formula  symmetry  case  theory  remark  theoretical band gap [eV]  experimental value
La3Y3Pd8  R3  -  DFT-PBEsol  -  0.00  -
C8H12S4  P-1  -  HSE06+D3  -  2.80  -
Cd6STe5  P3m1  -  DFT-r2SCAN  -  0.80  -
Al3NiPt  P3m1  -  DFT-HSE06  -  0.00  -
NbMoS4  R3m  at 4.5 GPa  rev-vdW-DF2  -  0.00  -
Ni2AuIn2  P3m1  -  DFT-r2SCAN  -  0.00  -
Ag2CdSnSTe3  Cc  -  DFT-HSE06  -  0.62  -
Cs3MoO3F3  R3  -  DFT-PBEsol  -  4.05  -
SrHgF4  Cmcm  -  DFT-HSE06  -  3.42  -
Pd8AgAu  P2/m  -  optB86b-vdW  -  0.00  -
Ni7Al  Fm-3m  -  DFT (LDA)  -  0.00  -
BaSe  P6_3mc  -  DFT-r2SCAN  -  2.70  BaSe (cubic): band gap 3.6 eV (70 K, direct)
Ca3Ag2Sn2As4  P-3m1  +1% biaxial strain in the (0001) plane, other dimensions held  DFT-HSE06  -  0.00  -
CdHfSi2O7  C2  -  DFT-HSE06  -  5.50  -
TiCo5Al4  P4/mmm  -  DFT-r2SCAN  doubtful  0.00  -
Ba2Li2HfS5  C2/m  -  DFT-r2SCAN  -  1.50  -
HfMo6P4  P-6m2  -  DFT-HSE06  -  0.00  -
Ru2CuAl6  C2/c  uniaxially strained by -1.5% along [010]  DFT-HSE06  -  0.00  -
Bi6S2Te7  C2/m  -  rev-vdW-DF2  -  0.26  -
M'-type LuTaO4  -  -  rSCAN  -  4.55  -
BaCdS2O8  R-3  using the BaMnS2O8 cell parameters  WC  -  4.68  -
Sr3Ta2TiO9  P-3m1  uniaxially strained by -2.4% along [11-20]  DFT-HSE06  -  0.00  -
C16F8I2  P2_1/c  at 8 GPa  r2SCAN+D3(BJ)-ATM  -  2.02  -
WFe2Ni5  I4/mmm  -  DFT-r2SCAN  -  0.00  -